Simulation summary

Q: What does revTPSS give for the (100) surface plane of tetragonal ZrO2 (slab thickness = 12.7 Å) (remark: doubtful: it includes the strain energy of another functional's geometry)?
A: The surface energy is 1.3 J/m².
As measured, ZrO2 (tetragonal, P42/nmc) has a mean surface energy of 0.9 J/m² (powder, nanostructure, surface enthalpy, nanocrystalline, area from XRD crystallite size, oxide melt solution calorimetry).

Task: estimate the r2SCAN+SOC result for the (001) surface of W4Mo3 (space group I4/mmm) (11.0 Å film) (remark: doubtful: it includes the strain energy of another functional's geometry).
Answer: surface energy 4.3 J/m²

Q: What does rigid-ion Morse (force field) give for the (001) surface plane of monoclinic ordered Ge0.5Si0.5O2 (space group P21/c, No. 14) (slab thickness = 4.7 Å)?
A: The surface energy is 1.7 J/m².

Q: What does DFT (PBE) give for the (100) surface plane of monoclinic Au3CuSn4 intermetallic (space group C2/m, No. 12) (slab thickness = 5.5 Å)?
A: The surface energy is 0.7 J/m².

Task: estimate the DFT (r2SCAN) result for the (11-20) surface of In2GaP3 (space group P3m1) (6.1 Å film).
Answer: surface energy 0.8 J/m²

Q: What does DFT (PBEsol) give for the (10-10) surface plane of hexagonal zirconium nitride ZrN (space group P63/mmc, No. 194) (slab thickness = 8.2 Å)?
A: The surface energy is 1.8 J/m².

Task: estimate the DFT (r2SCAN) result for the (100) surface plane of orthorhombic tantalum vanadium oxide TaVO5 (space group Pmn21, No. 31) (slab thickness = 7.5 Å).
Answer: surface energy 0.5 J/m²

Q: What does SevenNet-l3i5 (machine-learned potential) give for the (001) surface of MgZnO2 (space group I41/amd) (4.3 Å film)?
A: The surface energy is 0.7 J/m².